BEEF-vdW gives W3ZrS8 (P-6m2) (on the lattice of W3VS8) a density of states within about 0.4 eV of the Fermi level of 0.148 states/eV per atom.

PBEsol gives HfZrO2Se2 (Pmm2) (pressure: 8 GPa) (remark: doubtful) a mean electronic relative permittivity of 11.24 and a long-wavelength refractive index (mean over directions) of 3.353.

PBEsol predicts that Ni3Si4 (C2/m) (biaxially strained by -1.2% in the (010) plane) (remark: doubtful: the k-mesh, or the interpolation on it, may be too coarse) has a density of states within about 0.2 eV of the Fermi level of 0.326 states/eV per atom.

DD-RSH-CAM gives calcium orthogermanate (Ama2) (in the unit cell of Sr2GeO4) a calculated smallest direct gap of 6.283 eV.